[the study of a defect (r²SCAN+rVV10, against HSE06's band edges, with one trapped carrier's self-interaction removed)] orthorhombic CdBeTe2 (space group Pna21, No. 33), Sb_Te defect: defect formation enthalpy at mid-gap E_F under the growth conditions most favourable to the defect = 0.21 eV
[the study of a defect (r²SCAN, against HSE06's band edges)] wurtzite indium arsenide, Ni_In defect: defect formation enthalpy at mid-gap E_F under the growth conditions most favourable to the defect = 1.67 eV
[the study of a defect (r²SCAN, against HSE06's band edges)] triclinic Ag3Cu3P2S8 (space group P1, No. 1), Nb_Ag defect: defect formation enthalpy at mid-gap E_F under the growth conditions most favourable to the defect = 3.61 eV
[the study of a defect (r²SCAN, against HSE06's band edges)] Bi2Si2O7 (space group C2/m), interstitial O: defect formation enthalpy at mid-gap E_F under the growth conditions most favourable to the defect = 0.94 eV, formation energy of the interstitial with the Fermi level at midgap, referenced to the pure element = -0.16 eV
[the study of a defect (r²SCAN+rVV10, against HSE06's band edges)] trigonal zirconium diselenide (space group P-3m1, No. 164), Zn_i defect: defect formation enthalpy at mid-gap E_F under the growth conditions most favourable to the defect = -0.42 eV, formation energy of the interstitial with the Fermi level at midgap, referenced to the pure element = -0.67 eV
[the study of a defect (r²SCAN+rVV10, against HSE06's band edges)] monoclinic Sb3AsTe6 (space group P21/m, No. 11), Fe_i defect: defect formation enthalpy at mid-gap E_F under the growth conditions most favourable to the defect = 1.22 eV, formation energy of the interstitial with the Fermi level at midgap, referenced to the pure element = 0.75 eV
[the study of a defect (r²SCAN, against HSE06's band edges, with one trapped carrier's self-interaction removed)] hexagonal Bi2Ge3O9 (space group P63/m, No. 176), Zn_Bi defect: defect formation enthalpy at mid-gap E_F under the growth conditions most favourable to the defect = 1.64 eV
[the study of a defect (r²SCAN, against HSE06's band edges)] cubic Sm3Cu3Sb4 (space group I-43d, No. 220), C_i defect: defect formation enthalpy at mid-gap E_F under the growth conditions most favourable to the defect = 3.78 eV, formation energy of the interstitial with the Fermi level at midgap, referenced to the pure element = 3.78 eV
[the study of a defect (r²SCAN, against HSE06's band edges)] MgTa2N4 (space group Cmcm), interstitial F: defect formation enthalpy at mid-gap E_F under the growth conditions most favourable to the defect = 3.29 eV, formation energy of the interstitial with the Fermi level at midgap, referenced to the pure element = -1.54 eV
[the study of a defect (r²SCAN, against HSE06's band edges)] orthorhombic Ag3SbS4 (space group Pmn21, No. 31), Sn_Sb defect: defect formation enthalpy at mid-gap E_F under the growth conditions most favourable to the defect = 0.29 eV
[the study of a defect (r²SCAN, against HSE06's band edges)] Sc2Mo3O12 (space group Pbcn), interstitial Be: defect formation enthalpy at mid-gap E_F under the growth conditions most favourable to the defect = 0.09 eV, formation energy of the interstitial with the Fermi level at midgap, referenced to the pure element = -3.51 eV
[the study of a defect (r²SCAN, against HSE06's band edges, with one trapped carrier's self-interaction removed)] MgZnSeS (space group P3m1), P on Se's site: defect formation enthalpy at mid-gap E_F under the growth conditions most favourable to the defect = 0.76 eV
[the study of a defect (r²SCAN, against HSE06's band edges)] chalcopyrite zinc germanium phosphide (space group I-42d, No. 122), Tl_Zn defect: defect formation enthalpy at mid-gap E_F under the growth conditions most favourable to the defect = 0.91 eV
[the study of a defect (r²SCAN, against HSE06's band edges)] MgB7 (space group Imma), interstitial Ag: defect formation enthalpy at mid-gap E_F under the growth conditions most favourable to the defect = 3.50 eV, formation energy of the interstitial with the Fermi level at midgap, referenced to the pure element = 3.50 eV
[the study of a defect (r²SCAN, against HSE06's band edges)] tetragonal MgHfN2 (space group I41/amd, No. 141), Sb_Hf defect: defect formation enthalpy at mid-gap E_F under the growth conditions most favourable to the defect = 2.05 eV
[the study of a defect (r²SCAN+rVV10, against HSE06's band edges)] tetragonal ordered Mg0.4Cd0.2Zn0.4Te (space group I-4m2, No. 119), Ag_Zn defect: defect formation enthalpy at mid-gap E_F under the growth conditions most favourable to the defect = 0.06 eV, E_form (lowest-energy defect site, midgap E_F, growth conditions favouring the defect) = 0.06 eV
[the study of a defect (r²SCAN+rVV10, against HSE06's band edges)] monoclinic Cu2SiTe3 (space group Cc, No. 9), H_i defect: defect formation enthalpy at mid-gap E_F under the growth conditions most favourable to the defect = 1.01 eV
[the study of a defect (r²SCAN, against HSE06's band edges, with one trapped carrier's self-interaction removed)] 4H-silicon carbide, Al_Si defect: defect formation enthalpy at mid-gap E_F under the growth conditions most favourable to the defect = 0.56 eV, E_form (lowest-energy defect site, midgap E_F, growth conditions favouring the defect) = 0.56 eV
[the study of a defect (r²SCAN+rVV10, against HSE06's band edges)] In4AsP3 (space group P-43m), interstitial S: defect formation enthalpy at mid-gap E_F under the growth conditions most favourable to the defect = 2.16 eV, formation energy of the interstitial with the Fermi level at midgap, referenced to the pure element = 1.34 eV
[the study of a defect (r²SCAN+rVV10, against HSE06's band edges)] monoclinic ordered AgInSe1.5S0.5 (space group C2, No. 5), Mg_Ag defect: defect formation enthalpy at mid-gap E_F under the growth conditions most favourable to the defect = 0.41 eV
[the study of a defect (r²SCAN, against HSE06's band edges)] orthorhombic ordered GeSe0.75S0.25 (space group Pmn21, No. 31), C_S defect: defect formation enthalpy at mid-gap E_F under the growth conditions most favourable to the defect = 2.46 eV
[the study of a defect (r²SCAN+rVV10, against HSE06's band edges)] monoclinic AgGaTeS (space group Cc, No. 9), Zn_Ga defect: defect formation enthalpy at mid-gap E_F under the growth conditions most favourable to the defect = 0.54 eV
[the study of a defect (r²SCAN+rVV10, against HSE06's band edges)] SnO (space group Pmn21), Na on Sn's site: defect formation enthalpy at mid-gap E_F under the growth conditions most favourable to the defect = 0.89 eV
[the study of a defect (r²SCAN, against HSE06's band edges, with one trapped carrier's self-interaction removed)] Y3IrO6 (space group R-3), interstitial N: defect formation enthalpy at mid-gap E_F under the growth conditions most favourable to the defect = 2.97 eV, formation energy of the interstitial with the Fermi level at midgap, referenced to the pure element = 1.94 eV
[the study of a defect (r²SCAN+rVV10, against HSE06's band edges)] monoclinic Hg2ZnSe3 (space group Cc, No. 9), Co_i defect: defect formation enthalpy at mid-gap E_F under the growth conditions most favourable to the defect = 0.61 eV, formation energy of the interstitial with the Fermi level at midgap, referenced to the pure element = 0.48 eV
[the study of a defect (r²SCAN+rVV10, against HSE06's band edges)] tetragonal ordered Mg0.5Zn0.5SnAs2 (space group I-4, No. 82), Co_i defect: defect formation enthalpy at mid-gap E_F under the growth conditions most favourable to the defect = 2.15 eV, formation energy of the interstitial with the Fermi level at midgap, referenced to the pure element = 1.62 eV
[the study of a defect (r²SCAN, against HSE06's band edges)] monoclinic BeSnAsP (space group Cc, No. 9), Ga_Sn defect: defect formation enthalpy at mid-gap E_F under the growth conditions most favourable to the defect = 0.06 eV
[the study of a defect (r²SCAN+rVV10, against HSE06's band edges)] beta-tin monosulfide (space group Cmcm, No. 63), Fe_i defect: defect formation enthalpy at mid-gap E_F under the growth conditions most favourable to the defect = 1.32 eV, formation energy of the interstitial with the Fermi level at midgap, referenced to the pure element = 1.26 eV
[the study of a defect (r²SCAN+rVV10, against HSE06's band edges)] tetragonal Ga4SnSb2Se (space group I-42m, No. 121), Fe_Ga defect: defect formation enthalpy at mid-gap E_F under the growth conditions most favourable to the defect = 2.05 eV
[the study of a defect (r²SCAN+rVV10, against HSE06's band edges)] Ag2CdGeTe3Se (space group Cm), interstitial Li: defect formation enthalpy at mid-gap E_F under the growth conditions most favourable to the defect = 0.69 eV, formation energy of the interstitial with the Fermi level at midgap, referenced to the pure element = -1.36 eV
[the study of a defect (r²SCAN+rVV10, against HSE06's band edges)] rhombohedral CdGaSbTe (space group R3m, No. 160), H_i defect: defect formation enthalpy at mid-gap E_F under the growth conditions most favourable to the defect = 1.60 eV
[the study of a defect (r²SCAN, against HSE06's band edges)] Ag2Ga2Se3S (space group C2), Sb on Se's site: defect formation enthalpy at mid-gap E_F under the growth conditions most favourable to the defect = 1.09 eV